Computed values

formula, symmetry, system, functional, mean distance to the nearest neighbour [Å], mean distance from the Ca site to its 12 nearest neighbours [Å]
tetragonal BaCaHf2O6, No. 121, cell parameters taken from BaSrHf2O6, GGA-PBE, 2.220, 2.945